Computed values

Calculations on 1L-Bi2Te3 contacted by Mo(100) with r2SCAN+rVV10 with HSE06 band edges (remark: the sheet didn't stay whole; this method failed a lab check: a barrier's change between two contacts, against spectra) yield a φBn of -0.778 eV and a φBp of 1.216 eV.

With DFT-r2SCAN, we obtain for Ge3Sb4O12 [I-43d] (at 600 K) a 90% quantile of the κL-weighted phonon frequency distribution of 102 cm⁻¹.

Calculations on Tl2B12H12 [Fm-3] (at 300 K) with DFT-r2SCAN yield a 50% quantile of the κL-weighted phonon frequency distribution of 21 cm⁻¹ and a 90% quantile of the κL-weighted phonon frequency distribution of 49 cm⁻¹.

Calculations on tetragonal Ca2CuFeO3S [P4/nmm] with r2SCAN with spin–orbit coupling yield a Fe orbital moment for magnetization along the c axis of 0.016 μB and an orbital moment μL of Fe with magnetisation parallel to [110] of 0.017 μB.

Calculations on a vertical GeBi2Te4/In2Se3-tet heterostructure of monolayers with HSE06 with a spin-orbit shift yield a calculated Eg(In2Se3-tet) of 1.504 eV and a calculated Eg(GeBi2Te4) of 0.532 eV.

With DFT-r2SCAN, we obtain for the 193Ir Mössbauer spectrum of orthorhombic ScMg2Ir [Cmcm] an electric quadrupole splitting at the iridium nucleus of 2.48 mm/s, an Ir-site Vzz of 14.8 ×10²¹ V/m² and a η of the EFG at Ir of 0.75.

Calculations on SrV6O11 [P21/m] with r2SCAN+U yield a net magnetic moment μ of 0.33 μB per atom.

With r2SCAN and r2SCAN+rVV10, we obtain for Mg2TeS [R3m] (remark: signs depend on the cell's orientation) an EO coefficient r22 of 0.16 pm/V.

Calculations on the Si(110)–VN interface with DFT-r2SCAN yield an interface energy of 0.90 J m⁻².

Calculations on monoclinic Rb2PaF7 [C2/c] with GW (G0W0 from r2SCAN) yield a calculated VBM–CBM gap of 8.28 eV.

Calculations on a Ba2HfS4(001)/FeSe2(010) heterostructure with r2SCAN+rVV10 with HSE06 band edges yield a barrier height for holes going from Ba2HfS4 to FeSe2 of -0.36 eV and a barrier height for electrons going from FeSe2 to Ba2HfS4 of -0.29 eV.

With DFT-r2SCAN, we obtain for tetragonal MgBeSe2 [I-42d] (remark: signs depend on the cell's orientation) a lattice contribution to the linear electro-optic coefficient r41 of 0.81 pm/V and a lattice contribution to the linear electro-optic coefficient r63 of 0.73 pm/V.